First-principles data

With PBE+D3(BJ), we obtain for ordered W$_{0.75}$Mo$_{0.25}$S$_2$ [P$\bar{6}$m2, no. 187] (strained +0.75% in shear between [1$\bar{1}$00] and [0001]) a ⟨d$_{NN}$⟩ of 2.405 angstrom, a shortest W–neighbor distance in the first coordination shell of 2.407 angstrom and a distance from W to its farthest first-shell neighbor of 2.408 angstrom.
With PBE, we obtain for Sn$_4$PbTe$_5$ [I4/mmm, no. 139] a calculated smallest direct gap of 0.218 eV.
Calculations on TiSSe [P3m1] with LDA yield an electronic DOS in a window of about ±0.2 eV centered on the Fermi energy of 0.307 states/eV per atom.
Calculations on ordered In$_{0.25}$Ga$_{0.75}$Se [P3m1, no. 156] ((0001)-plane biaxial strain: -1.5%) with r2SCAN yield a harmonic mean of the directional hole effective masses of 0.286 m_e.